Simulation summary

| formula | symmetry | system | functional | lattice thermal conductivity within one 100 nm grain (a) [W/(m K)] | lattice thermal conductivity within one 100 nm grain (b) [W/(m K)] | lattice thermal conductivity within one 100 nm grain (c) [W/(m K)] |
|---|---|---|---|---|---|---|
| F1 I1 O2 | P212121, orthorhombic | at 300 K | r2SCAN+rVV10 | 1.3 | 1.9 | 1.8 |
| MgCrF6 | R-3 | at 300 K | r2SCAN+U | 4.8 | 4.8 | 6.2 |
| Mg1 Mn1 O6 Ti2 | R3, rhombohedral | at 600 K | r2SCAN+U | 3.6 | 3.6 | 3.0 |
| BaMg2S3 | Immm | at 600 K | r2SCAN | 1.4 | 1.8 | 1.1 |
| As2 Cu9 S12 Sb1 | I-42m, tetragonal | at 300 K | r2SCAN | 2.9 | 2.9 | 2.1 |
| DyAgTe2 | P-421m | at 300 K | r2SCAN+rVV10 | 0.91 | 0.91 | 0.70 |
| Ca1 Ge2 Nb1 O7 | C2, monoclinic | at 300 K | r2SCAN | 1.9 | 1.4 | 1.9 |
| As1 Ca1 | P-62m, hexagonal | at 600 K | r2SCAN+rVV10 | 2.1 | 2.1 | 2.0 |
| Ca1 Ni2 O5 | Pmmn, orthorhombic | at 600 K | r2SCAN+U | 4.5 | 3.9 | 1.6 |
| ScMo2O7F | P2/c | at 600 K | r2SCAN | 3.1 | 2.0 | 2.9 |
| Ag1 Ga1 S4 Si1 | I-4, tetragonal | at 600 K | r2SCAN | 0.92 | 0.92 | 0.99 |
| Hg1 Mg2 Se3 | Cc, monoclinic | at 300 K | r2SCAN+rVV10 | 0.82 | 0.67 | 1.0 |
| Ba2 Cu2 O13 P2 Te2 | C2/c, monoclinic | at 300 K | r2SCAN | 1.7 | 0.48 | 1.3 |
| sarcopside-type Fe3(PO4)2 | - | at 600 K | r2SCAN+U | 2.1 | 2.4 | 2.0 |
| beta-K2Te2 | P63/mmc, hexagonal | at 300 K | r2SCAN+rVV10 | 0.53 | 0.53 | 0.38 |
| O6 P2 Pd1 | Pmna, orthorhombic | at 600 K | r2SCAN | 4.0 | 7.0 | 4.5 |
| Au1 Na2 O2 Rb1 | Pnnm, orthorhombic | at 300 K | r2SCAN | 1.5 | 1.3 | 1.8 |
| InS | P63/mmc | at 600 K | r2SCAN+rVV10 | 4.1 | 4.1 | 0.60 |
| Ba3 Hf2 O9 Ti1 | P-3m1, trigonal | at 300 K | r2SCAN | 4.4 | 4.4 | 4.5 |
| Ba1 O6 Pt1 Te1 | P312, trigonal | at 600 K | r2SCAN | 4.1 | 4.1 | 1.6 |
| SiAsSe | Pnna | at 300 K | r2SCAN+rVV10 | 4.8 | 4.8 | 0.57 |
| N2 Se1 Zr2 | P63/mmc, hexagonal | at 600 K | r2SCAN | 7.8 | 7.8 | 4.5 |
| chalcopyrite LiInSe2 | I-42d | at 300 K | r2SCAN+rVV10 | 3.1 | 3.1 | 3.8 |
| As1 B1 Si2 | I-42d, tetragonal | at 300 K | r2SCAN | 23 | 23 | 19 |